{"compound": "Sr5P8", "space_group": "No. 12", "method": "r2SCAN and r2SCAN+rVV10", "max. polar LO freq. [cm-1]": 474}
{"compound": "IrNd2K2O7", "space_group": "No. 167", "method": "r2SCAN and HSE06", "max. polar LO freq. [cm-1]": 695}
{"compound": "RbInMo2O8", "space_group": "P-3m1", "method": "r2SCAN", "remark": "has imaginary modes", "max. polar LO freq. [cm-1]": 976}
{"compound": "HgAgPS4", "space_group": "No. 7", "method": "r2SCAN", "max. polar LO freq. [cm-1]": 550}
{"compound": "Sn3TiCa4Si4O20", "space_group": "No. 2", "method": "r2SCAN", "max. polar LO freq. [cm-1]": 1013}
{"compound": "CaUO4", "space_group": "R-3m", "method": "r2SCAN", "max. polar LO freq. [cm-1]": 757}
{"compound": "Al2MgTe2Se2", "space_group": "No. 5", "method": "r2SCAN and r2SCAN+rVV10", "max. polar LO freq. [cm-1]": 379}
{"compound": "BiI3", "space_group": "No. 162", "method": "r2SCAN and r2SCAN+rVV10", "max. polar LO freq. [cm-1]": 151}
{"compound": "Ca5BaTe6", "space_group": "No. 12", "method": "r2SCAN and r2SCAN+rVV10", "max. polar LO freq. [cm-1]": 225}
{"compound": "alpha-Mn3O4", "method": "r2SCAN+U and HSE06", "max. polar LO freq. [cm-1]": 705}
{"compound": "ordered scheelite-type Mo2FeBi3O12", "method": "r2SCAN+U and HSE06", "max. polar LO freq. [cm-1]": 909}
{"compound": "BaCuSe2O6", "space_group": "No. 31", "method": "r2SCAN and HSE06", "max. polar LO freq. [cm-1]": 849}
{"compound": "RhFeTeO6", "space_group": "No. 102", "method": "r2SCAN+U and HSE06", "max. polar LO freq. [cm-1]": 752}
{"compound": "CuKCs2F6 double perovskite", "method": "r2SCAN and HSE06", "max. polar LO freq. [cm-1]": 509}
{"compound": "SrLi2GeS4", "space_group": "No. 121", "method": "r2SCAN", "max. polar LO freq. [cm-1]": 450}
{"compound": "pyrite-type RuSe2", "method": "r2SCAN", "max. polar LO freq. [cm-1]": 304}
{"compound": "OsScCa2O6", "space_group": "No. 14", "method": "r2SCAN and HSE06", "max. polar LO freq. [cm-1]": 772}
{"compound": "α-ZrS2O8", "method": "r2SCAN", "max. polar LO freq. [cm-1]": 1359}
{"compound": "RhTbSr3O6", "space_group": "No. 167", "method": "r2SCAN", "max. polar LO freq. [cm-1]": 595}
{"compound": "Sr(N3)2", "space_group": "Fddd", "method": "r2SCAN", "max. polar LO freq. [cm-1]": 2247}
{"compound": "Sc2Ti2O5Se2", "space_group": "I4/mmm", "method": "r2SCAN", "max. polar LO freq. [cm-1]": 1018}
{"compound": "PdN2O6", "space_group": "No. 14", "method": "r2SCAN and r2SCAN+rVV10", "max. polar LO freq. [cm-1]": 1573}
{"compound": "Ti3La2BaO10", "space_group": "No. 63", "method": "r2SCAN", "max. polar LO freq. [cm-1]": 880}
{"compound": "AlScN2", "space_group": "No. 26", "method": "r2SCAN", "max. polar LO freq. [cm-1]": 862}